Simulation summary

crystal, space group, case, method, remark, result
SrZr3N4, R-3m, -, r2SCAN, -, net spin moment 0.00 Bohr magnetons per atom
tetragonal ScTiIr5P2, "P4/mmm, #123", -, r2SCAN, -, cell volume per atom 14.6 Å³ per atom
Sn3Se2S4, C2/m, -, r2SCAN+rVV10, -, crystal density 4.89 g/cm³; formation energy ΔEcp relative to the most competing phases 4 meV per atom; cohesive energy of the solid 3.61 eV atom⁻¹
tetragonal RbCaSb, "P4/nmm, #129", -, HSE06, -, cell volume per atom 41.3 Å³ per atom
NaTe2O6, C2/m, -, PBEsol, -, net spin moment 0.00 Bohr magnetons per atom
Sn3F8, P21/c, -, r2SCAN+rVV10, -, E_form -2.62 eV atom⁻¹
tetragonal DyScCuAg3, "P4mm, #99", -, "PBEsol, quasi-harmonic to first order", -, "mean linear CTE (300–1000 K, PBEsol) 14.5 ppm/°C; αL (directional mean, 300 K, PBEsol) 14.1 ppm/°C; mode-averaged Grüneisen parameter at 300 K calculated with the PBEsol functional 1.85; thermal pressure coefficient αK_T at 300 K (PBEsol) 4.07 MPa/K"
rhombohedral In2SeS, "R-3m, #166", -, PBE, -, cell volume per atom 24.5 Å³ per atom
rhombohedral KSb(PO4)2, "R-3, #148", -, "r2SCAN with independent particles and HSE06's gap, where absorption reaches 1 per μm", "by direct transitions alone, 0.34 eV above the indirect gap", photon energy at which the absorption coefficient reaches 1 μm⁻¹ 5.56 eV
hexagonal LuCd2, "P6/mmm, #191", "wavelength: 550, thickness: 10", r2SCAN+rVV10, -, CIELAB chroma C*ab 11; fraction of incident solar radiation absorbed by a flat surface 37 %; light transmittance τv of a layer of thickness 10 nm under daylight illumination 42 %; width of the photon-energy range with indefinite permittivity 0.00 eV; difference in %R between polarizations (λ = 550 nm) 31 points
trigonal ZnGeTeO6, "P312, #149", -, "r2SCAN, averaged at 300 K", -, average effective mass of holes 3.76 m₀
monoclinic Ba2Mg2WSb2O12, "C2/m, #12", -, HSE06, -, calculated minimum direct band gap 4.30 eV
monoclinic AgSbS2 (silver antimony sulfide), "C2/c, #15", -, r2SCAN, -, electron band mass 0.36 m₀
tetragonal Th2PtH4, "I4/mcm, #140", -, r2SCAN, -, E_form -0.69 eV atom⁻¹
orthorhombic CsNaTiO3, "Cmcm, #63", -, r2SCAN+rVV10, -, E_form -2.70 eV atom⁻¹
monoclinic BiBr3 (bismuth bromide), "C2/m, #12", -, r2SCAN+D4, -, electron band mass 0.78 m₀